Calculated properties

r²SCAN+rVV10 predicts that the band of the rock of SiH3 bonded to Si (mixed with the motion of the slab's own bonds; 2 modes per cell) at the reacting site after the step SiH4(g) → SiH3* + H* (at two bonded surface atoms (bare Si and bare Si)) on Si(110) surface with all other sites capped by H (in-plane cell area of 1.3 nm²) (remark: the product may have lower forms) has a harmonic wavenumber of the band's lowest mode of 523 cm-1 and a harmonic wavenumber of the band's highest mode of 532 cm-1.
r²SCAN+rVV10 gives the band of the antisymmetric C-H stretch of CH3 bonded to Si (4 modes per cell) at the reacting site after the step O-H* + SiMe2(NMe2)2 → O-SiMe2(NMe2)* + HNMe2 on α-cristobalite SiO₂(101) with a single-silanol density of 4.9 nm⁻² (in-plane cell area of 1.6 nm²) (remark: such values missed their lab check in r2SCAN+rVV10; the product may have lower forms) a harmonic wavenumber of the band's lowest mode of 3092 cm-1 and a harmonic wavenumber of the band's highest mode of 3106 cm-1.
r²SCAN+rVV10 gives the band of the skeletal bend at N bonded to two C and Hf (mixed with the skeletal bend at Hf bonded to five N; 3 modes per cell) at the reacting site after the step N-H* + Hf(NEtMe)4 → N-Hf(NEtMe)3* + HNEtMe on NH₂/NH-terminated β-Si₃N₄(0001) (6.0 NH₂ nm⁻², 6.0 NH nm⁻²) (in-plane cell area of 1.5 nm²) (remark: such values missed their lab check in r2SCAN+rVV10; the product may have lower forms) a harmonic wavenumber of the band's lowest mode of 415 cm-1 and a harmonic wavenumber of the band's highest mode of 440 cm-1.